Task: estimate the r²SCAN+rVV10 result for (1,5-cyclooctadiene)dimethylplatinum adsorbed on bare Cu(111) (coverage 1.14 per nm², intact).
Answer: shortest bond from adsorbate H to surface Cu 2.13 Å, largest change in Pt-C bond length on adsorption 0.056 Å and largest change in C-H bond length on adsorption 0.012 Å